{"compound": "Bi2FePdO6", "space_group": "P21/c", "method": "r²SCAN+U shifted to the HSE06 gap", "calculated onset above band gap [eV]": 0.20, "onset of direct absorption at 10 per μm [eV]": 2.38, "direct absorption at 589 nm [per μm]": 5.6, "efficiency of an ideal solar cell 0.5 μm thick by direct absorption [%]": 23.1}
{"compound": "GdTeCl", "space_group": "P4/nmm", "method": "r²SCAN+rVV10 shifted to the HSE06 gap", "refractive index at 589 nm (across c)": 3.34, "refractive index at 589 nm (along c)": 3.09}